Simulation summary

Q: What does r2SCAN give for β-potassium borohydride?
A: The rms vibrational amplitude of potassium in the c direction at 298 K is 0.153 angstrom, the 298 K rms displacement ⟨u_⊥c²⟩^(1/2) of potassium atoms is 0.156 angstrom, the rms vibrational amplitude of boron in the c direction at 298 K is 0.155 angstrom, the 298 K rms displacement ⟨u_⊥c²⟩^(1/2) of boron atoms is 0.151 angstrom, the rms vibrational amplitude of hydrogen in the c direction at 298 K is 0.216 angstrom and the 298 K rms displacement ⟨u_⊥c²⟩^(1/2) of hydrogen atoms is 0.214 angstrom.

Q: What does PBEsol with spin–orbit coupling give for indium bismuthide in No. 129?
A: The superconducting critical temperature Tc at μ* = 0.10 is 0.00 K and the superconducting critical temperature Tc at μ* = 0.16 is 0.00 K.